| crystal | space group | case | method | remark | lattice thermal conductivity at 300 K with defect scattering from the mass difference only [W/(m K)] |
|---|---|---|---|---|---|
| wurtzite ZnO | P63mc | Pd on Zn's site, charge +1, 3 unpaired electrons, no free-carrier scattering, 1e20 defects/cm³, averaged over directions | r²SCAN + T-matrix and Boltzmann transport | this method missed its lab check on dopants that give free carriers; leaves out scattering by the defect's spin or reorientation | 42.9 |